Calculations on Sb1 Si1 V1 (100) (space group P4/nmm) (8.8 Å slab) with r2SCAN yield a density of electronic states g(E) within roughly 0.2 eV on either side of the Fermi level of 0.422 states/eV per atom, a spin polarization ratio near the Fermi energy of -50.35 % and a maximum spin magnetic moment on a single atom of 1.741 μB. Calculations on La2 Li1 Mg1 Rh2 Si4 (space group C222) with r2SCAN+SOC yield a formation energy of -0.8 eV per atom. With PBEsol, we obtain for the zinc cadmium mercury sulfide ZnCdHgS$_3$ (space group Cc) (remark: doubtful) a static dielectric constant of 12. With PBEsol, we obtain for the (10$\bar{1}$0) surface plane of Pr-Cd compound PrCd$_2$ (space group P6/mmm) (8.8 Å slab) a total magnetic moment per atom of 1.0 μB/atom.